Computed values

Q: What does HSE06 on r²SCAN geometries give for the intrinsic stacking fault on (111) in ZnSe (F-43m) (in a short supercell) (remark: the same calculation in r2SCAN missed its lab check on alloys)?
A: The fault energy per unit area is 13.1 mJ/m².

Task: estimate the scalar-relativistic r²SCAN result for a free pair of neutral chlorine and platinum atoms (lowest electronic state found, spin-unrestricted).
Answer: expectation value of the total spin-squared operator S² at r = 1.3 Å 0.76, expectation value of the total spin-squared operator S² at r = 1.4 Å 0.76, expectation value of the total spin-squared operator S² at r = 1.5 Å 0.76, expectation value of the total spin-squared operator S² at r = 1.6 Å 0.76, expectation value of the total spin-squared operator S² at r = 1.8 Å 0.76 and expectation value of the total spin-squared operator S² at r = 2 Å 0.77

Task: estimate the HSE06 on r²SCAN geometries result for a Zn atom (bonded to 5 O; 2.52 Å from the defect) at interstitial H (charge +1; as a hydroxyl; nearest metals Zn at 2.3 Å, Zn at 2.4 Å, Zn at 2.5 Å, Zn at 2.7 Å and Zn at 2.7 Å) in amorphous Ga-Zn oxide (Ga:Zn = 1:5) (remark: such values missed their lab check; a learned potential made the glass; includes a lasting rearrangement of the glass; the sign means little, as η is near 1).
Answer: C_Q(⁶⁷Zn) 7.5 MHz

Task: estimate the RPBE//r²SCAN+rVV10 result for a full inhibitor layer of 1-hexyne (bound by BuCCH → C6H9* + ½ H2) on bare Cu(111) surface (1.48 nm² cell, 6.1 molecules per nm²) (remark: r2SCAN+rVV10 missed its lab check on layers' densities and losses).
Answer: mean per-molecule reaction energy (ΔE) 0.36 eV and ΔE for re-adding the most weakly bound molecule to the layer 0.52 eV

Task: estimate the DD-PBE0 result for interstitial F in amorphous In-Ga oxide (In:Ga = 1:5) (at a site where it rests at charge -1 as a fluoride ion, with F bonded to Ga at 1.98 Å, Ga at 2.01 Å, Fermi level at the conduction band minimum, against ½F2) (remark: a learned potential made the glass; not checked against measurements; one site in one model).
Answer: formation energy at charge -1 -3.82 eV

Task: estimate the r²SCAN on HSE06 geometries result for Al on Hf's site in monoclinic HfO2 (P21/c) (charge +1, spin 1, about C1 symmetry, nucleus: Hf with 7 O at 2.01 to 2.29 Å, 4.08 Å from the atom with the most spin) (remark: a lower, rearranged state exists).
Answer: net unpaired spin inside the atomic Voronoi polyhedron -0.012 electrons

Q: What does r²SCAN + transition-state theory with a kT/h prefactor give for a silicon dangling bond back-bonded to three nitrogen atoms near the interface of Si3N4 on polar GaN faces (1.0 Å into the amorphous Si3N4 from interface 2, the N face, (000-1), of GaN against Si3N4, total charge 0, reaction: Si-H + H′2 → Si-H′ + HH′) (remark: one path at one site in one model; not checked against measurements)?
A: The lg(kf/s⁻¹), ZPE-corrected, at 125 °C is -8.5, the lg(kf/s⁻¹), ZPE-corrected, at 400 °C is 0.5, the log10(k_reverse [s⁻¹]) at 125 °C, incl. ZPE is -17.9 and the log10(k_reverse [s⁻¹]) at 400 °C, incl. ZPE is -5.1.

Q: What does r2SCAN give for Lu-doped wurtzite Al0.83Sc0.17N with Lu on 16.7% of cation sites (stress-free, one quasi-random Al32Sc8Lu8N48 cell) (remark: the same calculation in r2SCAN+rVV10 missed its lab check)?
A: The high-frequency dielectric constant perpendicular to the c axis is 4.98 and the ε∞ (E ∥ c) is 5.17.

Q: What does HSE06 give for an O-vacancy defect near the Al2O3–4H-SiC(0001) interface (0.8 Å into the amorphous Al2O3 from interface 1, the Si face, (0001), of 4H-SiC against Al2O3, at a site bonded to 1 Al + 1 Si) (remark: one site in one model; includes a wider rearrangement of the stack; a lower structure may be missing; this method missed its lab check)?
A: The ε(+2/0) − E_VBM, 4H-SiC is 1.13 eV, the thermodynamic charge-transition level ε(+2/0) below the conduction-band minimum of 4H-SiC is 2.01 eV, the thermodynamic transition level ε(+2/0) relative to the valence band maximum of amorphous Al2O3 is 2.82 eV and the thermodynamic transition level (+2/0), energy below the conduction band minimum of amorphous Al2O3 is 2.62 eV.

Task: estimate the HSE06 on r²SCAN+rVV10 geometries result for the tetragonal (P42/nmc) phase of ZrO2 doped with Ca on 3.12% of cation sites, with 1.56% of the O sites vacant for charge compensation (clamped to the polar phase's (001) plane at -2% biaxial strain, in its own lowest orientation, one quasi-random Zr31CaO63 cell) (remark: not checked against measurements).
Answer: theoretical E_gap (counting any defect levels) 5.5 eV

Task: estimate the optB88-vdW//rev-vdW-DF2 result for the reaction RuH(PF3)4* → Ru(PF3)4* + H* on Ru/Si-terminated CsCl-type RuSi(110) (remark: the same calculation in rev-vdW-DF2 missed its lab check; only an estimate, as no saddle converged).
Answer: reaction barrier measured from the adsorbed reactant 0.55 eV

Q: What does ωB97X-D3(BJ) give for gaseous Fe(CO)3⁺ (quartet, cation of: tricarbonyliron)?
A: The Fe Hirshfeld charge is 0.39 e, the least positive net Hirshfeld charge on one coordinated CO is 0.20 e, the most positive Hirshfeld charge on a single CO ligand is 0.21 e, the net Hirshfeld spin population at the Fe site is 2.93, the lowest Hirshfeld spin population among the carbonyl ligands is 0.02 and the max. Hirshfeld spin population per carbonyl ligand is 0.03.

Task: estimate the harmonic transition-state theory on r²SCAN+rVV10//rev-vdW-DF2 result for the decomposition of surface-bound RuH2(PF3) to surface-bound RuH2 and PF3 on aluminum-terminated RuAl(100) (remark: the same calculation in rev-vdW-DF2 missed its lab check on barriers).
Answer: log₁₀ of the forward rate constant kf (s⁻¹) at 200 °C -6.6, log₁₀ of the forward rate constant kf (s⁻¹) at 300 °C -3.0 and log₁₀ of the forward rate constant kf (s⁻¹) at 400 °C -0.5

Task: estimate the r²SCAN on PBEsol geometries result for aluminum atoms randomly occupying rhenium lattice sites in Al-Re compound Al6Re (Cmcm) (6.1 per 100 lattice sites, or 43% of the Re sites) (remark: the perfect host distorts too).
Answer: DOS at EF 0.34 states/(eV atom)

Q: What does PBE0-D3(BJ) give for the gas-phase reaction Ti(OiPr)4 + HF → TiF(OiPr)3 + iPrOH?
A: The modulus of the imaginary harmonic frequency of the transition structure is 381 cm⁻¹, the TS F-H bond distance (cleaving bond) is 1.118 Å, the TS Ti-O bond distance (cleaving bond) is 1.978 Å, the length of the incipient O-H bond at the first-order saddle point is 1.216 Å and the length of the incipient Ti-F bond at the first-order saddle point is 2.229 Å.

Q: What does transition-state theory on ωB97M-V//r²SCAN+rVV10 give for the reaction [C6H5S]* + Mo(CO)6 → [C6H5S]Mo(CO)5* + CO at a full inhibitor layer of benzenethiol (bound by PhSH + NH2* → C6H5S* + NH3; 3.4 per nm²), less one molecule per cell, on amorphous Si3N4 with 4.3 NH2 and 4.3 NH per nm² (1.16 nm² cell, gas at 10 Pa) (remark: not checked against measurements; from a constrained structure, not a true saddle; its edge-sharing tetrahedra may be unusually reactive; one patch of a glass that a learned potential made; the slab has a lower form; with estimated vibrations)?
A: The log10 k_fwd (k_fwd in s⁻¹, adsorbed reactant) at 250 °C is -9.8.

Task: estimate the PBEsol result for Gd-doped wurtzite AlN with Gd on 8.33% of cation sites ((0001) film at +2% biaxial strain, one quasi-random Al44Gd4N48 cell) (remark: the same calculation in r2SCAN+rVV10 missed its lab check).
Answer: piezoelectric coupling coefficient kt^2 14.8 %

Task: estimate the ωB97M-V/SMD//B3LYP-D4 result for the second TS in the aqueous Si-O bond-breaking reaction between HF and the Si(OH)3-OSi(OH)F2 cluster model of SiO2 (3 further explicit waters, etchant at 1 mol/L, associative path; at this point: Si-O breaks and H transfer).
Answer: Si-O Wiberg bond order (bond to the leaving group) 0.24, q_IAO(central Si) 1.96 e and IAO-derived partial atomic charge on the O being displaced -0.89 e

Q: What does r²SCAN-D4/SMD//B3LYP-D4 give for the aqueous cleavage of the Ge-O bond of GeCl2(OH)-OGeH3 (a cluster model of GeO2) by H2O2 (keeping its O-O bond) (3 further explicit waters, etchant at 1 mol/L, associative path) (remark: this method missed its lab check)?
A: The Gibbs free energy barrier at 25 °C (largest rise from the reactants or any preceding minimum) is 48.7 kJ mol⁻¹ and the log10 of the per-bond transition state theory rate in s⁻¹ at 25 °C in 1 M etchant is 4.3.

Task: estimate the HSE06 + Boltzmann transport with a constant relaxation time result for the Y-Pd-Ga compound Y4PdGa12 (Im-3m) (r2SCAN structure) (remark: the same calculation in r2SCAN missed its lab check on Hall coefficients for a constant mean free path).
Answer: low-field ordinary Hall constant at 295 K (positive if hole-like) 5.31 ×10⁻¹⁰ m³/C

Task: estimate the r2SCAN result for silicon on a rhenium site at an I2-type (0001) stacking fault in rhenium (P63/mmc) (remark: not checked against measurements; the reference site may not be converged).
Answer: ΔE_seg (site adjacent to the fault plane, nearest position, negative = segregation favored) 0.327 eV and segregation energy at the lowest-energy site near the fault (negative = bound) 0.022 eV

Task: estimate the RPBE + defect scattering theory result for off-center substitutional C at the Re site in Re-Al compound Re2Al (I4/mmm) (remark: not checked against measurements).
Answer: isotropic average of the dilute-limit defect resistivity per at.% 40.3 μΩ cm per at.%

Q: What does harmonic transition-state theory on optB88-vdW//rev-vdW-DF2 give for the reaction AlH3(N(CH3)3)* → AlH3* + N(CH3)3* on Al/Ni-terminated NiAl(110) precovered with 8.5 CO per nm² (0.94 nm² cell) (remark: the same calculation in rev-vdW-DF2 missed its lab check on clean surfaces' barriers; only an estimate, as no saddle converged; may be too fast, as any rise to the separated fragments isn't counted)?
A: The log₁₀ of the forward rate constant kf (s⁻¹) at 200 °C is 1.4, the log₁₀ of the forward rate constant kf (s⁻¹) at 300 °C is 3.7, the log₁₀ of the forward rate constant kf (s⁻¹) at 400 °C is 5.3 and the log10 of the unblocked reaction probability per gas-surface encounter at 300 °C (no blocking by the layer) is -8.0.

Task: estimate the PBEsol result for an isolated Co adatom on one Ru layer pseudomorphic with Ta(110) (remark: it's partly embedded in the top layer; functionals disagree on its spin; the clean slab's structure differs between functionals; the added element's arrangement is assumed).
Answer: shortest adatom–Ru bond length at the global-minimum site 2.28 Å, adatom height at the lowest-energy site, relative to the outermost atom of the clean surface 0.86 Å, Bader charge at the most stable site -0.19 e and absolute Hirshfeld spin moment of the adatom at its most stable site 0.00 μB